DFT results

According to rVV10, Zr2TaSe4STe (space group Cm) has a formation energy of -1.07 eV atom⁻¹.
At the SG4 level, Pt2ZnAu (space group C2/c) shows a formation energy of -0.20 eV atom⁻¹.
At the r2SCAN-L level, paolovite (Pd2Sn) (remark: doubtful: it includes the strain energy of another functional's geometry) shows a formation energy of -0.48 eV atom⁻¹.
According to DFT-r2SCAN, Hf6Zn7 (space group R-3m) has a formation energy of -0.23 eV atom⁻¹.
According to SCAN, Mg5STe3Se (space group Cm) (remark: doubtful: it includes the strain energy of another functional's geometry) has a formation energy of -1.19 eV atom⁻¹.
At the MACE-MPA-0 (machine-learned potential) level, CoAg2Cu (space group P3m1) shows a formation energy of 0.20 eV atom⁻¹.
At the MS1 level, Sr4Pt2Cd6AlGa7 (space group I-42m) (remark: doubtful: it includes the strain energy of another functional's geometry) shows a formation energy of -0.42 eV atom⁻¹.
According to SevenNet-l3i5 (machine-learned potential), ZrCoPt2 (space group I4/mmm) has a formation energy of -0.76 eV atom⁻¹.
At the MACE-MPA-0 (machine-learned potential) level, InBi (space group P-6m2) shows a formation energy of 0.05 eV atom⁻¹.
According to r2SCAN+SOC, Pt2Sn5 (space group R-3m) (remark: doubtful: it includes the strain energy of another functional's geometry) has a formation energy of -0.29 eV atom⁻¹.
At the SevenNet-l3i5 (machine-learned potential) level, beta-Mn-type Mo3Al2C shows a formation energy of -0.23 eV atom⁻¹.
At the DFT-HSE06 level, ScInW2O8 (space group P-3m1) shows a formation energy of -2.33 eV atom⁻¹.
According to DFT-PBEsol, Sr2Au4InSi3 (space group P-4m2) has a formation energy of -0.54 eV atom⁻¹.
At the DFT-r2SCAN level, Pd8Al (space group I4/mmm) shows a formation energy of -0.32 eV atom⁻¹.
At the DFT-PBEsol level, Sc3Mn2IrSn3 (space group Amm2) shows a formation energy of -0.47 eV atom⁻¹.
At the DFT-PBEsol level, Ti2W2Ru6CoNi5 (space group I-42m) shows a formation energy of -0.22 eV atom⁻¹.
According to DFT-r2SCAN, La3Y5O12 (space group Pm) has a formation energy of -3.76 eV atom⁻¹.
According to PET-OMat-S (machine-learned potential), a freestanding sheet of PtSSe (space group R-3m) (number of layers: 1) (remark: doubtful: it includes the strain energy of another functional's geometry) has a formation energy of -0.36 eV atom⁻¹.
According to GAM, Zn5S2SeTe2 (space group Cm) (remark: doubtful: it includes the strain energy of another functional's geometry) has a formation energy of -0.45 eV atom⁻¹.
At the PET-OMat-S (machine-learned potential) level, TiNb3MoNi (space group I4/mmm) shows a formation energy of -0.11 eV atom⁻¹.
According to optB88-vdW, HfTi7C4N4 (space group R3m) (remark: doubtful: it includes the strain energy of another functional's geometry) has a formation energy of -1.49 eV atom⁻¹.
According to TM, BaAu3TlIn2 (space group Pm) (remark: doubtful: it includes the strain energy of another functional's geometry) has a formation energy of -0.39 eV atom⁻¹.
At the DFT-HSE06 level, Nb4Co3RuAl2 (space group C2) shows a formation energy of -0.10 eV atom⁻¹.
At the mBEEF level, Bi4AlGa3O12 (space group P2) (remark: doubtful: it includes the strain energy of another functional's geometry) shows a formation energy of -1.84 eV atom⁻¹.
According to DFT-r2SCAN, Pt2GaSi (space group P21/m) has a formation energy of -0.75 eV atom⁻¹.
According to MACE-MPA-0+D3(BJ) (machine-learned potential), Ti2Pt2InBi (space group I-42d) has a formation energy of -0.55 eV atom⁻¹.
At the DFT-r2SCAN level, MgCuAs (space group P3m1) shows a formation energy of -0.40 eV atom⁻¹.
According to MACE-MPA-0 (machine-learned potential), SrAs2O6 (space group P63/mcm) has a formation energy of -1.94 eV atom⁻¹.
At the PET-MAD-S 1.6 (machine-learned potential) level, Au2Sn3 (space group P63/mmc) shows a formation energy of -0.10 eV atom⁻¹.
At the AM05 level, In4BiSb3S8 (space group R-3m) (remark: doubtful: it includes the strain energy of another functional's geometry) shows a formation energy of -0.35 eV atom⁻¹.
According to PET-OMat-S+D3(BJ) (machine-learned potential), In2Al2BAs5 (space group Cm) has a formation energy of -0.12 eV atom⁻¹.
At the PET-OMat-S+D3(BJ) (machine-learned potential) level, AgAlS2 (space group R-3m) shows a formation energy of -0.81 eV atom⁻¹.